Computed values

Si0.5Ge0.5(100)-(2×1), with one Cl on each dimer atom, after adsorbing 13.1 O per nm², removal of one surface atom as GeO(g), 1.23 nm² cell
functional: rev-vdW-DF2//r2SCAN+rVV10
remark: not checked against measurements; a rebuilt layer, which a real surface needn't reach; an upper bound; one random arrangement of the alloy
E_rem, lowest value among the sites found, any ligands sourced from the surface: 2.25 eV

H-terminated Si(110) surface, one H atop each top Si atom, after I substitution of 7.2 H nm⁻², removal of one surface atom as SiI(g), simulation cell with a 1.25 nm² cross-section parallel to the surface
functional: RPBE//r2SCAN+rVV10
remark: not checked against measurements; a rebuilt layer, which a real surface needn't reach; an upper bound
E_rem, lowest value among the sites found, any ligands sourced from the surface: 3.74 eV

initially bare 4H-SiC(11-20), after adsorbing 29.8 O per nm², removal of one surface atom as SiO(g), 1.07 nm² cell
functional: rev-vdW-DF2//r2SCAN+rVV10
remark: not checked against measurements; a rebuilt layer, which a real surface needn't reach; an upper bound
E_rem, lowest value among the sites found, any ligands sourced from the surface: 5.43 eV

Cl adsorbed on clean ZrN(100), coverage 7.2 nm⁻², removal of one surface atom as ZrCl4(g), simulation cell with a 0.84 nm² cross-section parallel to the surface
functional: RPBE//r2SCAN+rVV10
remark: not checked against measurements; an upper bound
E_rem, lowest value among the sites found, any ligands sourced from the surface: 1.86 eV

clean Rh(111) surface after uptake of 12.1 F atoms/nm², removal of one surface atom as RhF3(g), simulation cell with a 0.75 nm² cross-section parallel to the surface
functional: r2SCAN+rVV10
remark: not checked against measurements; a rebuilt layer, which a real surface needn't reach; an upper bound; r2SCAN+rVV10's magnetism here may be an artefact
E_rem, lowest value among the sites found, any ligands sourced from the surface: 3.39 eV

clean Ir(100) surface after uptake of 27.2 F atoms/nm², removal of one surface atom as IrF6(g), simulation cell with a 1.18 nm² cross-section parallel to the surface
functional: RPBE//r2SCAN+rVV10
remark: not checked against measurements; a rebuilt layer, which a real surface needn't reach; an upper bound
E_rem, lowest value among the sites found, any ligands sourced from the surface: -0.32 eV

mono-H-terminated Ge(100)-(2×1) (one H bonded to each dimer atom) following adsorption of 1.6 HF per nm², removal of one surface atom as GeF2(g), simulation cell with a 1.28 nm² cross-section parallel to the surface
functional: r2SCAN+rVV10
remark: not checked against measurements; a rebuilt layer, which a real surface needn't reach; an upper bound
E_rem, lowest value among the sites found, any ligands sourced from the surface: 2.58 eV

GaN(10-10), with one F on each top Ga and one H on each top N, after replacing 2.0 N per nm² by 3 F each, removal of one surface atom as GaF3(g), 0.99 nm² cell
functional: HSE06//r2SCAN+rVV10
remark: not checked against measurements; a rebuilt layer, which a real surface needn't reach; an upper bound
E_rem, lowest value among the sites found, any ligands sourced from the surface: 1.45 eV